DFT results

At the a mean-field microkinetic model on r²SCAN+rVV10//rev-vdW-DF2 (worse than guessing on published processes) level, thermal ALD of RhAl on Al/Rh-terminated RhAl(110) from RhCp(CO)2, then Al(CH3)3 (doses: 10 Pa for 2 s then 100 Pa for 10 s, with 5 s purges) (remark: this model missed its lab check; the model has no sink for the precursor's carbon, so any that stays limits growth; no growth of RhAl, with solid C favoured; that may be false, as this functional puts deposition too far uphill; the cycles swing, perhaps falsely, and their mean is taken) shows a net growth per cycle of aluminum at a deposition temperature of 200 °C of 0.010 atoms/nm² and a net growth per cycle of rhodium at a deposition temperature of 200 °C of 0.011 atoms/nm².
According to DD-r²SCAN, the (Fᵢ + Ti_Hf) complex in baddeleyite-type HfO₂ (lowest-energy configuration for each charge state) (remark: the pair may not be bound; the supercell may bias an open shell's anisotropy; not checked against measurements) has a biaxial strain coefficient of the formation energy ((001) plane, tensile strain positive) in charge state -3, Fermi energy at the valence-band maximum of -84 meV/% and a strain derivative of the defect formation energy under uniaxial tension along [100], charge state -3, Fermi level at the VBM of -136 meV/%.
At the r²SCAN level, an In atom (neighbours O at 2.02, 2.11, 2.12 and 2.18 Å; nearest metal Ga at 3.12 Å; 2.41 Å from the defect) at an O vacancy (charge +1; the missing O was bonded to 3 In; nearest metals In at 2.1 Å, In at 2.3 Å, In at 2.4 Å, In at 2.8 Å and Ga at 3.7 Å) in amorphous In-Ga oxide (In:Ga = 3:1) (remark: a learned potential made the glass; it may ionize in a larger cell; this form is never the stable one in HSE06) shows an atomic s spin population ρs in the PAW sphere of 0.014 electrons, an α minus β p-electron population in the atom's PAW sphere of 0.007 electrons and a net spin of d character in the atom's projector augmented-wave sphere of 0.003 electrons.
At the PBEsol at r²SCAN's lattice level, the (Zr_Si + N_O) complex in alpha-quartz SiO₂ in P3₂21 (C1-symmetric defect with net charge +2) shows a N-O bond distance at the defect site of 1.322 angstrom.
According to RPBE//rev-vdW-DF2, the reaction Al(CH3CH(CH2)CH3)2(acac)* → Al(CH3CH(CH2)CH3)2* + acac* on Al-terminated θ-CuAl2(001) (acac: acetylacetonate) (remark: this method puts whole depositions too far uphill; the surface itself rearranges) has an energy change of the surface reaction, each species adsorbed on its own of 0.11 eV.
At the r²SCAN level, vacancy-compensated Sc-doped Pca2₁ Hf₀.₅Zr₀.₅O₂, Sc on 6.25% of cation sites and vacancies on 1.56% of O sites (Hf₁₅Zr₁₅Sc₂O₆₃ SQS (one configuration), (001) film, in-plane strain 0% biaxial, single domain, long axis labelled 1, polarization axis labelled 3 with its sense taken from the fluorite parent) (remark: not checked against measurements) shows an elastic tensor component C11 of 360 GPa, an elastic tensor component C22 of 392 GPa, an elastic tensor component C33 of 393 GPa, an elastic tensor component C23 of 129 GPa, an elastic tensor component C13 of 108 GPa and an elastic tensor component C12 of 140 GPa.
At the HSE06 level, Os on Si's site in beta-Si3N4 in P63/m (net spin 1 μB at charge -1 and 0 μB at charge -2, in a metastable form at charge -2) (remark: one charge is never the lowest (negative U)) shows a (-1/-2) charge transition level above the VBM of 4.59 eV and a (-1/-2) charge transition level below the CBM of 1.18 eV.
At the r²SCAN level, K₂SnBi in Pbcm (r²SCAN geometry, c < a < b setting) (remark: without dispersion, so weakly bound layers or chains may lie too far apart) shows a specific Sharvin conductance, (111) plane of 0.117 ×10¹⁵ S/m².
At the optB88-vdW//r²SCAN+rVV10 level, the reaction Mo(cht)(CO)3 → C10H7MoO3* + H* (by C-H scission; Mo(cht)(CO)3 = tricarbonyl(cycloheptatriene)molybdenum) on bare C54-TiSi2(001) (1.57 nm² cell) (remark: r2SCAN+rVV10 missed its lab check on barriers; a lower path may exist; a lower, reacted state exists; includes a rearrangement of the surface; other bonds change too; the adsorbed molecule has a nearly broken bond; the slab has a lower form) shows a transition-state energy relative to the adsorbed state of 1.27 eV.
At the r²SCAN level, Al on Mo's site in a stack of amorphous SiO2 between Mo(110) electrodes with 1.8 more O per nm² (in the electrode's outer plane at interface 1, at a site bonded to 6 Mo + 2 O, 8.9×10¹³ per cm²) (remark: one site in one model; includes a wider rearrangement of the stack; not checked against measurements) shows a formation energy at the electrode's Fermi level (against fcc Al and bcc Mo) of -1.11 eV.
At the r²SCAN on r²SCAN+rVV10 geometries level, one HCl molecule in OSG network (SiCOH) of composition Si₂₇C₁₈O₄₅H₅₄ with 1.5 silicon atoms per CH3 group (lowest-energy solute site in one amorphous cell, centred 3.13 Å from the nearest atom of the solute-free host, minimum solute–host separation r(H–O) = 1.93 Å) (remark: not checked against measurements; the glass is a bond-switching model) shows an E(host + dissolved gas) − E(host) − E(free gas) of -0.21 eV.
At the HSE06 on r²SCAN+rVV10 geometries level, the zinc blende phase of GaN with 2.08% of the cations and 2.08% of the N atoms removed to form compensating vacancies (variable-cell relaxation to zero stress, Ga₄₇N₄₇ supercell) (remark: not checked against measurements) shows a valence band top measured from that of the wurtzite phase, using anion alignment of 0.06 eV and a ΔCBM vs. wurtzite, anion alignment of -0.85 eV.
At the r²SCAN level, single hydrogen atom at an oxygen vacancy site in a-InGaZnO₄ (charge: -1, H–Ga bond: 1.61 Å, H–In bond: 1.98 Å, nearest O to H: 2.45 Å) (remark: a learned potential made the glass; this method's wavenumbers just missed their lab check) shows a frequency of the highest harmonic H mode of 1756 1/cm and a QTAIM charge of H of -0.48 e.
At the a collision-limit estimate on ωB97M(2)//PBE0-D3(BJ) level, the gas-phase reaction AlH3(thf) → AlH3 + THF (thf: tetrahydrofuran) (remark: not checked against measurements) shows an upper limit of log10 k∞ (k∞ in s⁻¹) at 200 °C of 5.9, an upper limit of log10 k∞ (k∞ in s⁻¹) at 300 °C of 7.9 and an upper limit of log10 k∞ (k∞ in s⁻¹) at 400 °C of 9.3.
According to r²SCAN, Pd₇P₃ in R3̄ (structure optimized with r2SCAN) has a ⟨vF⟩ of 3.99 ×10⁵ m/s.
At the r²SCAN level, a Zn atom (bonded to 4 O; 3.35 Å from the defect) at interstitial H (charge -1; as H on metal; nearest metals Ga at 1.6 Å, In at 2.2 Å, Zn at 3.2 Å, Zn at 3.3 Å and Zn at 3.3 Å) in non-crystalline In–Ga–Zn oxide with [In]:[Ga]:[Zn] = 3:1:2 (remark: such values missed their lab check; a learned potential made the glass; usually not the lowest form at this charge) shows a ⁶⁷Zn NQCC (C_Q) of 22.6 MHz and an electric field gradient asymmetry parameter of 0.51.
At the r²SCAN+rVV10 level, one Ar atom in amorphous fluorinated silicon oxide (SiOF) with 7 at.% fluorine (simulation cell Si₃₆F₈O₆₈) (saddle point at a single cell's diffusion bottleneck, in an Si7O7 ring, centered 2.01 Å from the closest atom of the guest-free glass, closest contact d(Ar–O) = 2.72 Å) (remark: the glass is a bond-switching model) shows a net charge on the Ar atom by Bader partitioning of 0.00 e, a maximum host-atom displacement of 0.72 angstrom and a strain energy of the glass network of 0.44 eV.
According to HSE06 (partly with r²SCAN force constants) + T-matrix and Boltzmann transport, Zn on B's site in c-BN (charge +1, 2 unpaired electrons, no free-carrier scattering, 1e20 defects/cm³) (remark: the same calculation in r2SCAN missed its lab check on dopants that give free carriers; the defect's scattering is probably a little low; leaves out scattering by the defect's spin or reorientation; rough, as its spin state depends on the k-points) has a LTC at room temperature with the defect modelled solely by changes in interatomic force constants of 402 W/(m K).
At the PBEsol level, wurtzite-type Al₀.₇₅Sc₀.₂₅N containing Zr at 6.25% of cation sites and charge-balancing cation vacancies at 2.08% of cation sites ((0001) film, 0% biaxial strain, one Al₃₂Sc₁₂Zr₃N₄₈ SQS) (remark: the same calculation in r2SCAN+rVV10 missed its lab check) shows a high-frequency dielectric constant perpendicular to the c axis of 5.49 and a high-frequency dielectric constant parallel to the c axis of 5.86.
According to ωB97M-V/SMD//B3LYP-D4, the aqueous cleavage of the Si-O bond of Si(OH)3-OSi(OH)F2 (a cluster model of SiO2) by OH⁻ (3 further explicit waters, etchant at 1 mol/L, associative path) (remark: this method missed its lab check; the change with temperature is unreliable) has a Gibbs free energy barrier at 80 °C (largest rise from the reactants or any preceding minimum) of 71.4 kJ/mol and a log10 of the Eyring rate constant per bond (s⁻¹) at 80 °C and 1 M etchant of 2.3.
At the r²SCAN level, an O vacancy near the interface of Al₂O₃ on cation-terminated In₀.₅Ga₀.₅As(001) (3.3 Å into the amorphous Al2O3 from interface 2, the lower cation-terminated (001) face of In0.5Ga0.5As against Al2O3, at a site bonded to 3 Al) (remark: one site in one model; a nearby site is lower; a lower state of another sort isn't counted; a lower structure may be missing; the same calculation in HSE06 missed its lab check) shows an effective Hubbard correlation energy U of the defect at charge +1 of -1.28 eV.
At the r²SCAN level, the Σ59 (553)[1-10] symmetric tilt grain boundary in CsCl-type IrAl shows a radius of the largest sphere that contains no nucleus of 2.11 angstrom.
At the HSE06 at r²SCAN's lattice level, the (C_O + C_O) complex in alpha-Al₂O₃ in R3̄c (C1-symmetric defect with net charge -1) shows a C-C bond distance at the defect site of 1.591 angstrom.
At the harmonic transition-state theory on RPBE//rev-vdW-DF2 level, the elementary step CH₃CHCH₂* + * → CH₂CHCH₂* + H* on CoSi₂(111) with Si termination shows a log10 kb (s⁻¹ per site, unit coverages) at 300 °C of 8.7 and a log10 of the reactive sticking coefficient at 300 °C of -10.7.